Simulation summary

Q: What does PBEsol give for Zn2La in Imma (+1.5% biaxial strain in the (010) plane)?
A: The N(E) within ~0.2 eV of E_F is 0.823 states/eV per atom, the elastic strain energy is 1.668 meV per atom and the half-trace of the in-plane stress tensor (compression negative) is 1.195 GPa.

Q: What does PBEsol give for Pd11Mn in Immm (spins alternating (001) planes) (remark: doubtful)?
A: The E − E_FM (FM-initialized reference) is -18.28 meV per Mn atom.

Task: estimate the r2SCAN result for Zn2Ag2Sr3As4 in P-3m1 (on the lattice of Sr3Ag2Zn2P4).
Answer: calculated E_gap 0.0 eV

Q: What does GAM give for beta-Mn2V2O7 in C2/m (-1.6% biaxial strain in the (001) plane)?
A: The magnetic moment is 0.9 μB/atom.